Simulation summary

Q: What does DFT-r2SCAN give for an O atom (bonded to 1 In and 2 Ga; 2.29 Å from the defect) at an O vacancy (charge +2; the missing O was bonded to 2 In and 1 Ga; nearest metals Ga at 2.1 Å, In at 2.4 Å, In at 2.8 Å, Ga at 3.5 Å and In at 3.8 Å) in InGaZnO4 (amorphous, quench rate = 270 K/ps) (remark: such values missed their lab check; a learned potential made the glass; includes a lasting rearrangement of the glass)?
A: The ¹⁷O quadrupolar coupling constant C_Q is 6.06 MHz and the asymmetry ηQ of the quadrupole coupling tensor is 0.11.

Task: estimate the scalar-relativistic r²SCAN result for a free pair of neutral calcium and platinum atoms (lowest unrestricted SCF solution located).
Answer: ⟨S**2⟩ at r = 1.3 Å 0.00, ⟨S**2⟩ at r = 1.4 Å 0.00, ⟨S**2⟩ at r = 1.5 Å 0.00, ⟨S**2⟩ at r = 1.6 Å 0.00, ⟨S**2⟩ at r = 1.8 Å 0.00 and ⟨S**2⟩ at r = 2 Å 0.00

Q: What does RPBE on r²SCAN geometries give for one impact of a neutral 25 eV H atom on bare m-HfO2(-111) surface (incident along the normal, on a line that passes 0.80 Å from O 1.2 Å below the top and 1.59 Å from Hf 1.2 Å below the top, slab at 0 K, at the moment of the greatest force on the projectile) (remark: not checked against measurements; one trajectory, not a mean)?
A: The potential energy U, with U = 0 for the slab at rest and the projectile infinitely far away is 8.99 eV.

Q: What does LC-ωPBE-D3(BJ)/SMD//B3LYP-D4 give for aqueous-phase Si-C bond scission by acidic hydrolysis (H3O⁺) in the Si(OH)3-CH2SiH3 cluster model of SiC or SiCO (2 additional explicit water molecules, 1 M etchant, dissociative pathway) (remark: this method missed its lab check; probably too high, as the hydronium must stay beside the bond)?
A: The ΔG of the reactant complex vs. separated reactants (25 °C) is 29.2 kJ mol⁻¹, the ΔG‡ of the first step (H transfer) measured from the separated reactants at 25 °C is 150.8 kJ mol⁻¹, the Gibbs energy at 25 °C of intermediate 1 (bond not yet cleaved) with respect to the infinitely separated reactants is 128.6 kJ mol⁻¹, the G_rel of Int2 (bond cleaved without replacement, T = 25 °C, isolated reactants as zero) is 109.7 kJ mol⁻¹, the G(TS3, Si-O forming) − G(separated reactants) at 25 °C is 127.3 kJ mol⁻¹ and the Gibbs free energy change from the separated reactants to the product complex at 25 °C is -46.3 kJ mol⁻¹.

Task: estimate the PBEsol on HSE06 geometries result for a vacancy on the nitrogen sublattice (V(N)) in cubic boron nitride (BN) (F-43m) (charge: 0 e, spin state: S = 1/2, approximate point group: -42m (D2d)).
Answer: N↑ − N↓ summed over all B atoms 0.84 electrons and N↑ − N↓ summed over all N atoms 0.16 electrons

Q: What does r²SCAN+rVV10 give for wurtzite AlN with Zn on 16.7% of the cation sites and Ge on 16.7% of the cation sites (stress-free, one quasi-random Al32Zn8Ge8N48 cell)?
A: The open-circuit LA velocity along c, vL^D is 9.63 km/s.

Q: What does transition-state theory on optB88-vdW//r²SCAN+rVV10 (no better than guessing on published processes) give for the initial uptake of tris(dimethylamino)silane after the inhibitor (dimethylamino)trimethylsilane (100 Pa; a full layer wherever it stays) on clean (0001) surface of ruthenium in comparison with amorphous SiO2 bearing 4.1 OH per square nanometer (under 10 Pa of precursor) (remark: r2SCAN+rVV10 missed its lab check on sticking probabilities; first steps on ideal surfaces, not a film's selectivity; one patch of a glass that a learned potential made; the slab has a lower form; this approach missed its lab check on selectivity; uptake on Ru(0001) is rough; uptake on SiO2 is rough)?
A: The lg of the substrate-to-substrate uptake rate ratio, Ru(0001) divided by SiO2, T = 150 °C is 19.3 and the lg of the substrate-to-substrate uptake rate ratio, Ru(0001) divided by SiO2, T = 250 °C is 15.8.

Task: estimate the DFT-r2SCAN result for substitutional O at the N site in an amorphous HfO2 stack between TaN(001) electrodes (topmost electrode plane facing the oxide at interface 1, 1 Hf + 5 Ta ligands, Ns = 8.0×10¹³ cm⁻²) (remark: one site in one model; not checked against measurements).
Answer: defect formation energy for electrons exchanged with the electrode Fermi level, with respect to O2 and N2 molecules -0.99 eV